First-principles data

[r²SCAN ΔSCF] monoclinic HfO₂ in P2₁/c, no. 14, (Ba_Hf–Fᵢ) defect complex, charge -3, on the O site with 3 Hf at 2.04 to 2.14 Å, atom: Ba with 7 O at 2.39 to 2.65 Å and 1 F at 2.54 Å, part of the defect (remark: such values missed their lab check, which had only other elements): Ba 3d BE shift referenced to the barium-on-hafnium defect with charge -2 = -0.05 eV, initial-state term of ΔEB(Ba 3d) (reference: Ba on the Hf site, defect charge -2) = -0.07 eV, final-state component of the Ba 3d CLS (vs. Ba_Hf with q = -2) = 0.02 eV
[DFT (r2SCAN)] diffusion of the pair of substitutional Cl and a vacancy on N sites along the (10-12) twin boundary in WC-type TaN (remark: not checked against measurements; not relaxed in its magnetic state): excess migration barrier over bulk for the easiest direction = -0.92 eV, migration barrier in the easiest direction minus the bulk's, plus the segregation energy = -5.48 eV
[DFT (r2SCAN)] AlAs in F-43m, in compression along [100], other stresses relaxed: lateral strain normal to both the load axis and [010] at 24% axial compression = 9.5 %, lateral strain normal to both the load axis and [010] at 26% axial compression = 10.3 %, lateral strain normal to both the load axis and [010] at 28% axial compression = 11.2 %, lateral strain normal to both the load axis and [010] at 30% axial compression = 12.1 %
[DFT (r2SCAN)] ZnInGaO₄ in R3m, no. 160, Ca_In center: nearest-neighbour distance dNN of Ca (neighbour: O), charge +1 = 2.29 Å, Ca dopant offset from the lattice site at q = +1 = 0.07 Å
[r²SCAN on HSE06 geometries] Si2N2O in Cmc21, Ni on Si's site, charge -2, spin 1, about C1 symmetry, nucleus: N with 2 Si at 1.65 Å and 1 Ni at 1.95 Å, 1.95 Å from the atom with the most spin, mean of 2 alike (remark: in a test radical the isotropic part was over 25% off the all-electron value): isotropic ¹⁴N hfcc = 12.9 MHz, nitrogen-14 anisotropic hyperfine parameter (A∥ − a)/2 = 1.93 MHz
[HSE06 + transition-state theory with r²SCAN prefactors] F_i defect in amorphous In-Zn oxide, cation ratio In:Zn = 1:3, averaged across sites (remark: a learned potential made the glass; not checked against measurements; a lower hop is often missed; one hop doesn't show how mobile it is): log10 of the lowest-barrier hop rate per second, charge -1, F moving to another site, at 100 °C = 1.9, log10 of the lowest-barrier hop rate per second, charge -1, F moving to another site, at 250 °C = 5.0, log10 of the lowest-barrier hop rate per second, charge -1, F moving to another site, at 400 °C = 6.7
[rev-vdW-DF2] clean Al(111), ordered monolayer of the alkyne C6H10 (R-C≡CH → RCC* + ½ H2, R = butyl), 2-molecule cell, 4.15 molecules/nm² (remark: not checked against measurements): work function of the unfunctionalized surface = 4.24 eV
[RPBE//r²SCAN+rVV10] β-phase ZrF₄(100), reaction Zr* + NMe3(g) → Zr(NMe3)* at a top Zr atom (originally bonded to 6 F), 1.54 nm² surface cell (remark: not checked against measurements): reaction energy of the ligand's uptake = -0.48 eV